DFT results

r2SCAN predicts that ZrTa3B4 [Pmm2, no. 25] has a product of resistivity and electron mean free path along the least favourable axis of 33.2 ×10⁻¹⁶ Ω m². r2SCAN+rVV10 gives Rb12KO7 [R-3, no. 148] a product of resistivity and electron mean free path along the least favourable axis of 427 ×10⁻¹⁶ Ω m² and a degree of transport spin polarisation of -100 %.